Computed values

formula & system & functional & remark & average length of the bonds undergoing the stretching vibration [Å] & bond-parallel Cartesian force constant k∥ between the two bonded atoms [eV/Å²] \\
\hline
hydroxylated α-cristobalite SiO2(101) (single silanols, 4.9 OH/nm²) & band of the symmetric C-H stretch of CH2 bonded to C and Mo (one mode per cell) at the reacting site after the step O-MoCl4* + AlEt3 → O-MoEtCl3* + AlEt2Cl (earlier: MoCl5 binds at O-H and loses Cl as HCl), computational cell 1.6 nm² in area & r2SCAN+rVV10 & the product may have lower forms & 1.091 & 30.6 \\